Computed values

compound; space group; method; enthalpy of formation [eV per atom]
ordered CdS0.4Te0.6; #119; PET-OMAD-S (machine-learned potential); -0.45